compound, case, method, remark, result
amorphous In-Ga-Zn oxide (In:Ga:Zn = 4:2:3), "In atom (neighbours O at 2.05, 2.15, 2.15, 2.18 and 2.25 Å; nearest metal Zn at 3.00 Å; 5.08 Å from the defect) at an O vacancy (charge +1; the missing O was bonded to 1 In, 1 Ga and 2 Zn; nearest metals Ga at 1.9 Å, Zn at 2.2 Å, Zn at 2.2 Å, In at 2.9 Å and Ga at 3.2 Å)", DFT-r2SCAN, not checked against measurements; a learned potential made the glass; this method's Ga and In couplings were 30 to 70% too small in two measured radicals; the isotropic part lacks core polarization; this form is never the stable one in HSE06, isotropic ¹¹⁵In hyperfine coupling 60.2 MHz; principal ¹¹⁵In hyperfine value (smallest in size) 58.8 MHz; principal ¹¹⁵In hyperfine value (middle in size) 59.1 MHz; principal ¹¹⁵In hyperfine value (largest in size) 62.7 MHz
amorphous InGaO_x (In/Ga = 3/1), "In atom (neighbours O at 2.04, 2.04, 2.06 and 2.20 Å; nearest metal Ga at 3.20 Å; 2.06 Å from the defect) at an O vacancy (charge +1; the missing O was bonded to 3 In and 1 Ga; nearest metals Ga at 1.9 Å, In at 2.1 Å, In at 2.4 Å, In at 2.5 Å and In at 3.7 Å)", HSE06 on r2SCAN geometries, not checked against measurements; a learned potential made the glass; this method's Ga and In couplings were 30 to 70% too small in two measured radicals; the isotropic part lacks core polarization; this form is never the stable one in HSE06, isotropic ¹¹⁵In hyperfine coupling 471 MHz; principal ¹¹⁵In hyperfine value (smallest in size) 438 MHz; principal ¹¹⁵In hyperfine value (middle in size) 441 MHz; principal ¹¹⁵In hyperfine value (largest in size) 534 MHz
am-InGaZnO4, "In atom (neighbours O at 2.06, 2.10, 2.10, 2.18 and 2.21 Å; nearest metal In at 3.17 Å; 4.57 Å from the defect) at an O vacancy (charge +1; the missing O was bonded to 2 In and 1 Ga; nearest metals In at 1.9 Å, In at 2.0 Å, Ga at 2.6 Å, Ga at 2.7 Å and In at 3.5 Å)", HSE06 on r2SCAN geometries, not checked against measurements; a learned potential made the glass; this method's Ga and In couplings were 30 to 70% too small in two measured radicals; the isotropic part lacks core polarization, isotropic ¹¹⁵In hyperfine coupling 27.3 MHz; principal ¹¹⁵In hyperfine value (smallest in size) 26.6 MHz; principal ¹¹⁵In hyperfine value (middle in size) 26.7 MHz; principal ¹¹⁵In hyperfine value (largest in size) 28.6 MHz
amorphous InZnO_x (In/Zn = 1/5), metal with the most spin at an O vacancy (charge +1), HSE06 on r2SCAN geometries, not checked against measurements; a learned potential made the glass; this method's Ga and In couplings were 30 to 70% too small in two measured radicals; the isotropic part lacks core polarization; such forms are almost never the stable ones; most sites may ionize in a larger cell, isotropic ¹¹⁵In hyperfine coupling (mean over 5 sites where that is In) 2414 MHz; isotropic ¹¹⁵In hyperfine coupling (lowest of 5 sites where that is In) 1142 MHz; isotropic ¹¹⁵In hyperfine coupling (highest of 5 sites where that is In) 4145 MHz; scatter (1σ) of the isotropic ¹¹⁵In hyperfine coupling (over 5 sites where that is In) 1098 MHz
amorphous InGaO_x (In/Ga = 1/2), "In atom (neighbours O at 2.12, 2.14, 2.15 and 2.31 Å; nearest metal Ga at 3.00 Å; 2.0 Å from the defect) with the most spin in its sphere at an O vacancy (charge +1; the missing O was bonded to 1 In and 3 Ga; nearest metals In at 2.0 Å, Ga at 2.1 Å, Ga at 2.2 Å, Ga at 2.4 Å and Ga at 3.1 Å)", HSE06 on r2SCAN geometries, not checked against measurements; a learned potential made the glass; this method's Ga and In couplings were 30 to 70% too small in two measured radicals; the isotropic part lacks core polarization; this form is never the stable one in HSE06, isotropic ¹¹⁵In hyperfine coupling 5093 MHz; principal ¹¹⁵In hyperfine value (smallest in size) 5022 MHz; principal ¹¹⁵In hyperfine value (middle in size) 5027 MHz; principal ¹¹⁵In hyperfine value (largest in size) 5230 MHz
amorphous InZnO_x (In/Zn = 1/2), "In atom (neighbours O at 2.09, 2.13, 2.15, 2.20 and 2.22 Å; nearest metal Zn at 2.95 Å; 4.9 Å from the defect) at an O vacancy (charge +1; the missing O was bonded to 2 In and 2 Zn; nearest metals In at 2.0 Å, Zn at 2.1 Å, In at 2.2 Å, Zn at 2.9 Å and Zn at 3.5 Å)", HSE06 on r2SCAN geometries, not checked against measurements; a learned potential made the glass; it may ionize in a larger cell; this method's Ga and In couplings were 30 to 70% too small in two measured radicals; the isotropic part lacks core polarization; this form is never the stable one in HSE06, isotropic ¹¹⁵In hyperfine coupling 104 MHz; principal ¹¹⁵In hyperfine value (smallest in size) 102 MHz; principal ¹¹⁵In hyperfine value (middle in size) 102 MHz; principal ¹¹⁵In hyperfine value (largest in size) 106 MHz
amorphous InZnO_x (In/Zn = 2/1), "In atom (neighbours O at 2.15, 2.16, 2.18, 2.19 and 2.24 Å; nearest metal Zn at 3.00 Å; 3.81 Å from the defect) at an O vacancy (charge +1; the missing O was bonded to 3 In and 1 Zn; nearest metals In at 1.8 Å, In at 2.2 Å, Zn at 2.2 Å, In at 2.8 Å and In at 3.6 Å)", HSE06 on r2SCAN geometries, not checked against measurements; a learned potential made the glass; it may ionize in a larger cell; this method's Ga and In couplings were 30 to 70% too small in two measured radicals; the isotropic part lacks core polarization; this form is never the stable one in HSE06, isotropic ¹¹⁵In hyperfine coupling 74.3 MHz; principal ¹¹⁵In hyperfine value (smallest in size) 73.0 MHz; principal ¹¹⁵In hyperfine value (middle in size) 73.5 MHz; principal ¹¹⁵In hyperfine value (largest in size) 76.5 MHz
amorphous InGaO_x (In/Ga = 2/1), "In atom (neighbours O at 2.06, 2.10, 2.13, 2.19 and 2.33 Å; nearest metal Ga at 3.03 Å; 4.63 Å from the defect) at an O vacancy (charge +1; the missing O was bonded to 1 In and 2 Ga; nearest metals Ga at 2.0 Å, In at 2.1 Å, Ga at 2.6 Å, Ga at 2.9 Å and In at 3.6 Å)", DFT-r2SCAN, not checked against measurements; a learned potential made the glass; the structure isn't a minimum in HSE06; it may ionize in a larger cell; this method's Ga and In couplings were 30 to 70% too small in two measured radicals; the isotropic part lacks core polarization; this form is never the stable one in HSE06, isotropic ¹¹⁵In hyperfine coupling 190 MHz; principal ¹¹⁵In hyperfine value (smallest in size) 189 MHz; principal ¹¹⁵In hyperfine value (middle in size) 190 MHz; principal ¹¹⁵In hyperfine value (largest in size) 193 MHz
amorphous InGaO_x (In/Ga = 1/1), "In atom (neighbours O at 2.02, 2.11, 2.13, 2.16 and 2.22 Å; nearest metal In at 3.12 Å; 2.3 Å from the defect) at an O vacancy (charge +1; the missing O was bonded to 3 In and 1 Ga; nearest metals Ga at 1.8 Å, In at 2.3 Å, In at 2.6 Å, In at 2.7 Å and Ga at 3.6 Å)", HSE06 on r2SCAN geometries, not checked against measurements; a learned potential made the glass; this method's Ga and In couplings were 30 to 70% too small in two measured radicals; the isotropic part lacks core polarization; this form is never the stable one in HSE06, isotropic ¹¹⁵In hyperfine coupling 235 MHz; principal ¹¹⁵In hyperfine value (smallest in size) 218 MHz; principal ¹¹⁵In hyperfine value (middle in size) 220 MHz; principal ¹¹⁵In hyperfine value (largest in size) 267 MHz
non-crystalline In–Ga–Zn oxide with [In]:[Ga]:[Zn] = 2:1:3, "In atom (neighbours O at 2.10, 2.13, 2.19, 2.20, 2.27 and 2.37 Å; nearest metal In at 3.06 Å; 5.25 Å from the defect) at an O vacancy (charge +1; the missing O was bonded to 2 In and 1 Zn; nearest metals In at 2.1 Å, In at 2.3 Å, Zn at 2.3 Å, In at 3.0 Å and In at 3.2 Å)", DFT-r2SCAN, not checked against measurements; a learned potential made the glass; this method's Ga and In couplings were 30 to 70% too small in two measured radicals; the isotropic part lacks core polarization; this form is never the stable one in HSE06, isotropic ¹¹⁵In hyperfine coupling 98.0 MHz; principal ¹¹⁵In hyperfine value (smallest in size) 94.0 MHz; principal ¹¹⁵In hyperfine value (middle in size) 94.0 MHz; principal ¹¹⁵In hyperfine value (largest in size) 105 MHz
non-crystalline In–Ga–Zn oxide with [In]:[Ga]:[Zn] = 5:1:3, "In atom (neighbours O at 2.13, 2.16, 2.16, 2.20, 2.24 and 2.25 Å; nearest metal Ga at 2.90 Å; 2.87 Å from the defect) at interstitial H (charge 0; as H on metal; nearest metals Zn at 1.7 Å, In at 2.7 Å, In at 2.9 Å, Zn at 2.9 Å and In at 3.5 Å)", DFT-r2SCAN, a learned potential made the glass; the structure isn't a minimum in HSE06; this method's Ga and In couplings were 30 to 70% too small in two measured radicals; the isotropic part lacks core polarization; this form is never the stable one in HSE06, isotropic ¹¹⁵In hyperfine coupling -43.6 MHz; principal ¹¹⁵In hyperfine value (smallest in size) -42.5 MHz; principal ¹¹⁵In hyperfine value (middle in size) -43.6 MHz; principal ¹¹⁵In hyperfine value (largest in size) -44.7 MHz
amorphous In2O3, "In atom (neighbours O at 2.08, 2.08, 2.21 and 2.37 Å; nearest metal In at 3.06 Å; 2.01 Å from the defect) with the most spin in its sphere at an O vacancy (charge +1; the missing O was bonded to 4 In; nearest metals In at 2.0 Å, In at 2.3 Å, In at 2.4 Å, In at 2.8 Å and In at 4.0 Å)", LAK on r2SCAN geometries, not checked against measurements; a learned potential made the glass; it may ionize in a larger cell; the isotropic part lacks core polarization; this form is never the stable one in HSE06, isotropic ¹¹⁵In hyperfine coupling 3406 MHz; principal ¹¹⁵In hyperfine value (smallest in size) 3327 MHz; principal ¹¹⁵In hyperfine value (middle in size) 3336 MHz; principal ¹¹⁵In hyperfine value (largest in size) 3554 MHz
amorphous In-Ga-Zn oxide (In:Ga:Zn = 1:2:1), "In atom (neighbours O at 2.07, 2.11, 2.21, 2.23 and 2.28 Å; nearest metal Ga at 2.98 Å; 3.61 Å from the defect) at an O vacancy holding one H (charge 0; as H on metal; the missing O was bonded to 1 In and 2 Ga; nearest metals Ga at 1.9 Å, In at 2.6 Å, Ga at 2.7 Å, In at 3.0 Å and In at 3.6 Å)", LAK on r2SCAN geometries, not checked against measurements; a learned potential made the glass; the isotropic part lacks core polarization; this form is never the stable one in HSE06, isotropic ¹¹⁵In hyperfine coupling 20.5 MHz; principal ¹¹⁵In hyperfine value (smallest in size) 18.4 MHz; principal ¹¹⁵In hyperfine value (middle in size) 19.5 MHz; principal ¹¹⁵In hyperfine value (largest in size) 23.5 MHz
amorphous In-Ga oxide (In:Ga = 1:5), "In atom (neighbours O at 2.05, 2.10, 2.12, 2.18 and 2.27 Å; nearest metal Ga at 3.00 Å; 4.24 Å from the defect) at an O vacancy (charge +1; the missing O was bonded to 3 Ga; nearest metals Ga at 1.8 Å, Ga at 2.2 Å, Ga at 2.4 Å, Ga at 3.4 Å and Ga at 3.5 Å)", LAK on r2SCAN geometries, not checked against measurements; a learned potential made the glass; the isotropic part lacks core polarization; this form is never the stable one in HSE06, isotropic ¹¹⁵In hyperfine coupling -18.9 MHz; principal ¹¹⁵In hyperfine value (smallest in size) -18.4 MHz; principal ¹¹⁵In hyperfine value (middle in size) -18.8 MHz; principal ¹¹⁵In hyperfine value (largest in size) -19.4 MHz
amorphous InZnO_x (In/Zn = 1/1), "In atom (neighbours O at 2.21, 2.27, 2.27, 2.29, 2.30, 2.33 and 2.34 Å; nearest metal Zn at 2.93 Å; 4.65 Å from the defect) at an O vacancy (charge +1; the missing O was bonded to 1 In and 3 Zn; nearest metals In at 1.7 Å, Zn at 2.2 Å, Zn at 2.4 Å, Zn at 2.9 Å and Zn at 3.3 Å)", HSE06 on r2SCAN geometries, not checked against measurements; a learned potential made the glass; it may ionize in a larger cell; this method's Ga and In couplings were 30 to 70% too small in two measured radicals; the isotropic part lacks core polarization; this form is never the stable one in HSE06, isotropic ¹¹⁵In hyperfine coupling 64.6 MHz; principal ¹¹⁵In hyperfine value (smallest in size) 63.7 MHz; principal ¹¹⁵In hyperfine value (middle in size) 64.0 MHz; principal ¹¹⁵In hyperfine value (largest in size) 66.2 MHz
amorphous InZnO_x (In/Zn = 5/1), "In atom (neighbours O at 2.15, 2.16, 2.18, 2.20, 2.22 and 2.27 Å; nearest metal In at 3.04 Å; 5.94 Å from the defect) at an O vacancy holding one H (charge 0; as H on metal; the missing O was bonded to 3 In and 1 Zn; nearest metals Zn at 2.1 Å, In at 2.1 Å, In at 2.2 Å, In at 2.4 Å and In at 3.4 Å)", LAK on r2SCAN geometries, not checked against measurements; a learned potential made the glass; it may ionize in a larger cell; the isotropic part lacks core polarization; this form is never the stable one in HSE06, isotropic ¹¹⁵In hyperfine coupling 33.8 MHz; principal ¹¹⁵In hyperfine value (smallest in size) 33.1 MHz; principal ¹¹⁵In hyperfine value (middle in size) 33.6 MHz; principal ¹¹⁵In hyperfine value (largest in size) 34.8 MHz
non-crystalline In–Ga–Zn oxide with [In]:[Ga]:[Zn] = 3:1:2, "In atom (neighbours O at 2.04, 2.09, 2.11, 2.15 and 2.32 Å; nearest metal Zn at 3.16 Å; 5.11 Å from the defect) at an O vacancy (charge +1; the missing O was bonded to 3 In and 1 Zn; nearest metals Zn at 1.7 Å, In at 2.1 Å, In at 2.4 Å, In at 2.7 Å and In at 3.4 Å)", LAK on r2SCAN geometries, not checked against measurements; a learned potential made the glass; it may ionize in a larger cell; the isotropic part lacks core polarization; this form is never the stable one in HSE06, isotropic ¹¹⁵In hyperfine coupling 88.0 MHz; principal ¹¹⁵In hyperfine value (smallest in size) 86.0 MHz; principal ¹¹⁵In hyperfine value (middle in size) 87.0 MHz; principal ¹¹⁵In hyperfine value (largest in size) 90.0 MHz
non-crystalline In–Ga–Zn oxide with [In]:[Ga]:[Zn] = 1:1:2, "In atom (neighbours O at 2.14, 2.14, 2.15, 2.16, 2.33 and 2.35 Å; nearest metal In at 3.17 Å; 2.94 Å from the defect) at interstitial H (charge 0; as H on metal; nearest metals Zn at 1.8 Å, Ga at 2.7 Å, Zn at 2.9 Å, In at 2.9 Å and In at 3.2 Å)", LAK on r2SCAN geometries, a learned potential made the glass; the structure isn't a minimum in HSE06; the isotropic part lacks core polarization; this form is never the stable one in HSE06, isotropic ¹¹⁵In hyperfine coupling -38.8 MHz; principal ¹¹⁵In hyperfine value (smallest in size) -37.7 MHz; principal ¹¹⁵In hyperfine value (middle in size) -38.9 MHz; principal ¹¹⁵In hyperfine value (largest in size) -39.8 MHz
amorphous In-Ga-Zn oxide (In:Ga:Zn = 2:1:2), "In atom (neighbours O at 2.05, 2.13, 2.15, 2.17 and 2.23 Å; nearest metal Ga at 2.89 Å; 2.36 Å from the defect) at an O vacancy (charge +1; the missing O was bonded to 3 In and 1 Ga; nearest metals Ga at 1.8 Å, In at 2.4 Å, In at 2.4 Å, In at 2.5 Å and Ga at 3.6 Å)", LAK on r2SCAN geometries, not checked against measurements; a learned potential made the glass; the isotropic part lacks core polarization; this form is never the stable one in HSE06, isotropic ¹¹⁵In hyperfine coupling 24.1 MHz; principal ¹¹⁵In hyperfine value (smallest in size) 19.5 MHz; principal ¹¹⁵In hyperfine value (middle in size) 20.5 MHz; principal ¹¹⁵In hyperfine value (largest in size) 32.2 MHz
amorphous InZnO_x (In/Zn = 1/3), "In atom (neighbours O at 2.19, 2.19, 2.20, 2.21, 2.29 and 2.30 Å; nearest metal Zn at 2.85 Å; 3.41 Å from the defect) at interstitial H (charge 0; as H on metal; nearest metals Zn at 1.9 Å, Zn at 2.2 Å, Zn at 2.7 Å, Zn at 2.7 Å and Zn at 2.9 Å)", HSE06 on r2SCAN geometries, a learned potential made the glass; this method's Ga and In couplings were 30 to 70% too small in two measured radicals; the isotropic part lacks core polarization; this form is never the stable one in HSE06, isotropic ¹¹⁵In hyperfine coupling -40.9 MHz; principal ¹¹⁵In hyperfine value (smallest in size) -40.2 MHz; principal ¹¹⁵In hyperfine value (middle in size) -40.9 MHz; principal ¹¹⁵In hyperfine value (largest in size) -41.8 MHz
non-crystalline In–Ga–Zn oxide with [In]:[Ga]:[Zn] = 4:1:1, "In atom (neighbours O at 2.11, 2.13, 2.15, 2.18 and 2.19 Å; nearest metal In at 3.01 Å; 2.7 Å from the defect) at an O vacancy (charge +1; the missing O was bonded to 3 In; nearest metals In at 1.8 Å, In at 2.3 Å, In at 2.7 Å, In at 3.8 Å and In at 3.9 Å)", LAK on r2SCAN geometries, not checked against measurements; a learned potential made the glass; it may ionize in a larger cell; the isotropic part lacks core polarization; this form is never the stable one in HSE06, isotropic ¹¹⁵In hyperfine coupling 151 MHz; principal ¹¹⁵In hyperfine value (smallest in size) 144 MHz; principal ¹¹⁵In hyperfine value (middle in size) 144 MHz; principal ¹¹⁵In hyperfine value (largest in size) 166 MHz
non-crystalline In–Ga–Zn oxide with [In]:[Ga]:[Zn] = 2:3:1, "In atom (neighbours O at 2.01, 2.02, 2.11 and 2.16 Å; nearest metal Ga at 3.34 Å; 4.11 Å from the defect) at an O vacancy (charge +1; the missing O was bonded to 1 In and 2 Ga; nearest metals Ga at 1.7 Å, In at 2.1 Å, Ga at 2.3 Å, Ga at 3.2 Å and Ga at 3.7 Å)", DFT-r2SCAN, not checked against measurements; a learned potential made the glass; this method's Ga and In couplings were 30 to 70% too small in two measured radicals; the isotropic part lacks core polarization; this form is never the stable one in HSE06, isotropic ¹¹⁵In hyperfine coupling 74.5 MHz; principal ¹¹⁵In hyperfine value (smallest in size) 72.9 MHz; principal ¹¹⁵In hyperfine value (middle in size) 73.4 MHz; principal ¹¹⁵In hyperfine value (largest in size) 77.3 MHz
amorphous In-Ga-Zn oxide (In:Ga:Zn = 3:2:1), "In atom (neighbours O at 2.08, 2.15, 2.15, 2.27 and 2.55 Å; nearest metal Zn at 3.13 Å; 2.15 Å from the defect) with the most spin in its sphere at an O vacancy (charge +1; the missing O was bonded to 2 In and 2 Ga; nearest metals In at 2.1 Å, Ga at 2.3 Å, In at 2.3 Å, Ga at 2.4 Å and In at 3.0 Å)", LAK on r2SCAN geometries, not checked against measurements; a learned potential made the glass; it may ionize in a larger cell; the isotropic part lacks core polarization; this form is never the stable one in HSE06, isotropic ¹¹⁵In hyperfine coupling 3680 MHz; principal ¹¹⁵In hyperfine value (smallest in size) 3616 MHz; principal ¹¹⁵In hyperfine value (middle in size) 3619 MHz; principal ¹¹⁵In hyperfine value (largest in size) 3806 MHz